D03 GaFe3, aluminum replacing iron (next to 8 Fe), substituted fraction x = 1/24 / GGA-PBEsol / density of states within about 0.4 eV of the Fermi level 1.050 states/eV per atom / spin polarisation near the Fermi level -27.83 % / net spin moment of the cell 42.85 μB / largest spin moment on one atom 2.434 μB
HfY2N3 (P-3m1), neutral yttrium-on-hafnium antisite defect, 24-atom supercell / r²SCAN+rVV10+SOC / density of states within about 0.4 eV of the Fermi level 0.145 states/eV per atom
AlTi3C (C2/m), cobalt replacing aluminum, substituted fraction x = 1/7 / r²SCAN / density of states within about 0.4 eV of the Fermi level 0.586 states/eV per atom / spin polarisation near the Fermi level 2.86 % / net spin moment of the cell 1.489 μB / largest spin moment on one atom 1.866 μB
Ga6IrRuBa2 (Fm-3m) / MS0 / density of states within about 0.4 eV of the Fermi level 0.359 states/eV per atom
UPS (P4/nmm), antimony replacing sulfur, with 25% antimony / rVV10 / density of states within about 0.4 eV of the Fermi level 1.573 states/eV per atom / spin polarisation near the Fermi level 79.68 % / net spin moment of the cell 8.54 μB / largest spin moment on one atom 2.247 μB
Lu2Ni2In (P4/mbm) / HISS / density of states within about 0.4 eV of the Fermi level 0.389 states/eV per atom
Ir2Fe2O7 (Fd-3m) / LDA (remark: not the ground state) / density of states within about 0.4 eV of the Fermi level 0.881 states/eV per atom / spin polarisation near the Fermi level -22.27 % / largest spin moment on one atom 3.683 μB
Ni4Mn3Fe (I4/mmm) / r²SCAN+rVV10 (remark: doubtful: it relaxed to a cell whose proportions differ from the given one's by over 8%) / density of states within about 0.4 eV of the Fermi level 0.626 states/eV per atom / spin polarisation near the Fermi level -52.21 % / highest zone-centre vibration of the computed cell 308.3 cm⁻¹ / largest spin moment on one atom 3.826 μB / orbital moment of the most magnetic element 0.007 μB / energy of mixing from NiFe and NiMn in the P4/mmm structure 46.95 meV/atom
GaAl6P3As4 (C2/m), Be substituting for Al (next to 5 As and 1 P), 1 in 18 / HISS / density of states within about 0.4 eV of the Fermi level 0.286 states/eV per atom
Cu9LaSr2 (C2/m) / HISS / density of states within about 0.4 eV of the Fermi level 0.398 states/eV per atom
VMo3Se4Te4 (P1), neutral vacant tellurium site (site 3 of 4), 24-atom supercell / optPBE-vdW / density of states within about 0.4 eV of the Fermi level 0.470 states/eV per atom / spin polarisation near the Fermi level -4.16 % / net spin moment of the cell 0.706 μB / largest spin moment on one atom 0.321 μB
Sr2MgIr4Ge3 (P-4m2), neutral C interstitial, 30-atom cell / GGA-PBEsol / density of states within about 0.4 eV of the Fermi level 0.393 states/eV per atom